Computed values

[Sb(OH)4(H2O)2]⁺ cation in water, distorted octahedral, singlet / B3LYP-D4/C-PCM with no outer waters / minimum Sb–OH bond distance: 1.958 Å / longest Sb–O(hydroxide) bond length: 1.967 Å / shortest Sb–O(aqua) bond length: 2.203 Å / greatest antimony–oxygen bond length to an aqua ligand: 2.239 Å